Computed values

[Boltzmann equation in PBEsol] rhombohedral ThCeO4 (R-3m), temperature: 300: mean phonon contribution to the thermal conductivity κ_ph (300 K, PBEsol) = 10.7 W/mK
[r²SCAN] rhombohedral CsTlN2O6 (R3m), gap: HSE06, wavelength: 589, thickness: 500: theoretical Kane parameter E_p for the transition across the lowest direct bandgap = 0.00 eV
[r2SCAN+rVV10] rhombohedral MgGe2As2S2 (R-3m): formation energy from the elements = -0.6 eV atom⁻¹
[r²SCAN] tetragonal Sn2NiLi2 (I4/mmm): atomic volume = 17 Å3/atom